Calculated properties

Crystal  System  Method  Remark  Result
α-cristobalite SiO₂(101) surface with 4.9 NH₂ groups per nm²  etch step (*O)2Si(OH)2 + H2O(g) → (*O)Si(OH)3 + *OH (H2O breaking the Si-O back bond; once the site has reacted with 1 H2O), supercell cross-section 1.63 nm²  RPBE//r2SCAN+rVV10  not checked against measurements; the surface is metastable, as it has a lower form  energy change on adsorption of the intact reactant (negative if bound) -0.06 eV; reaction energy ΔE_r (product relative to isolated reactants) 0.53 eV; reaction energy E_rxn of product formation at the best site located, referenced to infinitely separated reactants -0.12 eV
Si(110), with one H on each top Si atom  etch step (*Si)(*SiH)2Si• + CHF3(g) → (*Si)(*SiH)2SiF + CHF2(g) (the dangling bond taking F from CHF3), 1.25 nm² cell  RPBE//r2SCAN+rVV10  not checked against measurements  energy change on adsorption of the intact reactant (negative if bound) 0.10 eV; reaction energy from separated reactants to separated products -0.28 eV; relative energy of the adsorbed product state (separated reactants = 0) -0.20 eV; E_des of the gaseous product -0.08 eV
Ge(111), with one H on each top Ge atom  etch step (*Ge)GeBr3 + H2O(g) → *GeH + GeBr3(OH)(g) (H2O breaking the last Ge-Ge back bond), 1.25 nm² cell  r2SCAN+rVV10  not checked against measurements  energy change on adsorption of the intact reactant (negative if bound) -0.28 eV; reaction energy from separated reactants to separated products 0.76 eV; relative energy of the adsorbed product state (separated reactants = 0) 0.41 eV; E_des of the gaseous product 0.35 eV
a-Si₃N₄ with 4.3 NH₂/nm² and 4.3 NH/nm²  etch step (*N)2SiF2 + HF(g) → (*N)SiF3 + *NH (HF breaking the Si-N back bond, with a neighbouring group of the surface as the proton's relay; once the site has reacted with 1 HF), 1.16 nm² slab cell, reaction at the Si with starting bonds of 1.59 and 1.60 Å to F and 1.72 and 1.73 Å to N, of which the 1.73 Å one is cleaved  r2SCAN+rVV10  not checked against measurements; one patch of a glass that a learned potential made; one site of one small amorphous model; the surface is metastable, as it has a lower form  energy change on adsorption of the intact reactant (negative if bound) -0.83 eV; reaction energy E_rxn of product formation at the best site located, referenced to infinitely separated reactants -1.49 eV